Simulation summary

Ge–Ge bond scission by NH2O⁻ in water for the germanium model cluster GeH(GeH3)(OH)–GeH3, 3 additional explicit water molecules, 1 M etchant, associative mechanism by ωB97M-V/SMD//B3LYP-D4 (remark: this method missed its lab check; ωB97M-V's barriers for Ge and SiGe are far above those from measured etch rates) → activation free energy at 25 °C (largest rise from the reactants or any earlier minimum) 72.9 kJ mol⁻¹, log10 of the reaction rate per bond in 1/s from the Eyring equation at 25 °C with 1 M etchant 0.0, Eyring log(k_2/M⁻¹ s⁻¹) per bond at 25 °C and infinite dilution 0.0
water attack on cluster-modeled AlAs (Al(OH)2(H2O)-AsH2) with Al-As bond rupture in aqueous solution, 3 further explicit waters, in pure water, an alternative to the lowest path found, hydrolysis by ωB97M-V/SMD//B3LYP-D4 (remark: this method missed its lab check; the metal has fewer neighbors than in many solids, so may react far more easily than its film; the metal may hold too few waters; ωB97M-V's barriers on metals are below measured ones) → activation free energy at 25 °C (largest rise from the reactants or any earlier minimum) 54.0 kJ mol⁻¹
Si-N bond breaking by H3PO4(aq) in SiBN modeled as a SiF3-NHBH2 cluster, 3 additional explicit water molecules, 1 M etchant, associative mechanism by LC-ωPBE-D3(BJ)/SMD//B3LYP-D4 (remark: this method missed its lab check; ωB97M-V's Si-N barriers are far below those from measured etch rates) → activation free energy at 25 °C (largest rise from the reactants or any earlier minimum) 56.5 kJ mol⁻¹, log10 of the reaction rate per bond in 1/s from the Eyring equation at 25 °C with 1 M etchant 2.9
the aqueous cleavage of the Si-B bond of SiF3-BH3⁻ (a cluster model of boron-doped silicon) by OH⁻, 3 further explicit waters, etchant at 1 mol/L, associative path by LC-ωPBE-D3(BJ)/SMD//B3LYP-D4 (remark: this method missed its lab check; continuum solvation is poor at so high a charge) → activation free energy at 25 °C (largest rise from the reactants or any earlier minimum) 113.4 kJ mol⁻¹, log10 of the reaction rate per bond in 1/s from the Eyring equation at 25 °C with 1 M etchant -7.1